(001)-oriented polar orthorhombic Hf₀.₅Zr₀.₅O₂ (space group Pca2_1) between short-circuited nitrogen-terminated TiN(111) electrodes (8 cation planes thick, ordered alloy, rock-salt TiN strained to fit the film, abrupt single-domain model, polarization counted from cubic fluorite, with 1/2 O added and 1/2 H added for each outermost cation at its top interface, polarized toward the top interface) was studied in RPBE on r2SCAN+rVV10 geometries (remark: the same calculation in HSE06 missed its lab check; an electrode reconstructed), where its Schottky barrier for electrons Φ_Bn (P away from the contact) equals 1.91 eV, its electron Schottky barrier height with polarization pointing toward the interface equals 2.18 eV, its Schottky barrier for holes Φ_Bp (P away from the contact) equals 2.24 eV and its p-type SBH (polarization into the interface) equals 1.98 eV.
gaseous SiF2(NHtBu) (name: (tert-butylamido)difluorosilicon) was studied in binary-encounter-Bethe (BEB) theory on Hartree-Fock orbitals with an ωB97M-V threshold (remark: this method missed its lab check), where its peak value of the total electron ionisation cross-section Q_ion equals 16.2 Å².
Within r2SCAN+rVV10, BN [P6₃/mmc] (layered hexagonal structure, (101̄0)[1̄21̄0] shear, other stresses relaxed) (remark: past the first instability in r2SCAN+rVV10) is found to have an E_strain at shear strain γ = 3.5% of 12.3 meV atom⁻¹, an E_strain at shear strain γ = 7% of 48.9 meV atom⁻¹, an E_strain at shear strain γ = 10.5% of 109.3 meV atom⁻¹, an E_strain at shear strain γ = 14% of 192.5 meV atom⁻¹, an E_strain at shear strain γ = 17.5% of 297.0 meV atom⁻¹ and an E_strain at shear strain γ = 21% of 421.1 meV atom⁻¹.
Within rev-vdW-DF2, an ordered monolayer of the thiol C6HF5S (R-SH → RS* + H*, R = pentafluorophenyl, H* on a surface anion) on bare w-ZnO(101̄0) (remark: not checked against measurements; a small difference, which magnifies errors) is found to have a ΔE_rxn per additional molecule for a coverage change from 2.39 to 2.98 nm⁻² (exothermic if negative) of -2.3 eV and a ΔE_rxn per additional molecule for a coverage change from 2.98 to 3.98 nm⁻² (exothermic if negative) of -1.8 eV.
an O dangling bond (backed by one Ge) near the interface of GeO₂ on Ge(110) (a-GeO₂ side of interface 1, d = 1.6 Å) was studied in DFT-HSE06 (remark: one site in one model; one charge is only metastable; the defect moves or rebonds away from this site; a nearby site is lower; a lower state of another sort isn't counted; its rebonding leaves an atom further out short of a bond; this method missed its lab check), where its (+1/0) charge transition level above the Ge VBM equals -0.65 eV.
Ge incorporated on the Al sublattice adjacent to Li incorporated on the Al sublattice in wurtzite AlN (charge +1, spin 1, about C1 symmetry, nucleus: Al with 4 N at 1.87 to 1.89 Å, 1.89 Å from the atom with the most spin, mean of 2 alike) was studied in r2SCAN on HSE06 geometries (remark: the ground state is unsure; the isotropic part lacks core polarization), where its a_iso(²⁷Al) equals -12.8 MHz and its ²⁷Al anisotropic hyperfine constant b (A∥ = a + 2b) equals 0.48 MHz.
Within HISS, Ru incorporated on the Ti sublattice in rutile (TiO₂) (total magnetic moment 3 μB for q = +1 and 2 μB for q = 0, metastable configuration at q = +1) (remark: depends on the cell's size; the host also self-traps holes; such barriers missed their lab check, and real ones can be far lower) is found to have a ΔE_b for hole capture, q = 0 (classical, from potential energy curves along the configuration coordinate) of 0.26 eV and a Marcus barrier for hole capture in charge state 0 of 0.23 eV.
Au incorporated on the vanadium sublattice in V₂AlC [P6₃/mmc] was studied in DFT-r2SCAN, where its Au site moment, m(Au) equals 0 μ_B, its Ω_rel equals 7.2 Å³, its minimum Au-C distance equals 2.43 Å, its minimum Au-Al distance equals 2.48 Å and its minimum Au-V distance equals 2.93 Å.
Within DFT-r2SCAN, Hf incorporated on the Al sublattice adjacent to Si incorporated on the Al sublattice in alpha-Al₂O₃ [R3̄c] (charge 0, C3 symmetry, atom: the defect's Si, with 3 O as neighbours) is found to have an on-site force constant along the stiffest axis (all other atoms fixed) of 30.3 eV/Å², a self-force constant along the middle principal axis with the rest of the lattice frozen of 29.2 eV/Å² and an on-site force constant along the softest direction (all other atoms fixed) of 29.2 eV/Å².
Se incorporated on the As sublattice adjacent to a Ga monovacancy in zinc blende GaAs [F4̄3m] (charge 0, spin 1, about Cs symmetry, nucleus: As with 3 Ga at 2.44 to 2.47 Å, 3.63 Å from the atom with the most spin) was studied in PBEsol on HSE06 geometries (remark: the ground state is unsure), where its ⁷⁵As nuclear quadrupole coupling constant equals 25.3 MHz and its N↑ − N↓ in the atom's Voronoi cell equals 0.133 electrons.
Within DFT-r2SCAN, a Ni₂Al₃(101̄0) slab [P3̄m1] (D513 structure, 17.3 Å slab, cut between atomic planes 1.16 Å apart, with Al outermost on one side and Ni and Al on the other, reconstructed in a cell of 6.30 × 6.30 Å at 101°, on the side cut with Al outermost, for the outermost Al atom) is found to have a partial charge from Bader analysis of 1.24 e and a minimum Al-Ni distance of 2.29 Å.
Within TASK, interstitial O atom in the vicinity of the a-Al₂O₃/a-InGaZn₄O₇ interface (depth of 0.3 Å in amorphous Al₂O₃ from interface 2, 3 Al neighbor(s) in charge state 0, 3 Al neighbor(s) in charge state -2) (remark: one site in one model; the defect moves or rebonds away from this site; not converged with the cell's size; the same calculation in HSE06 missed its lab check) is found to have an ε(0/-2) − E_VBM, a-InGaZn₄O₇ of 0.55 eV.